HISS gives the Ti₅WZn₂(100) surface (I4/mmm) (6.8 Å film) a D(E) averaged from about 0.2 eV below to about 0.2 eV above EF of 0.708 states/eV per atom.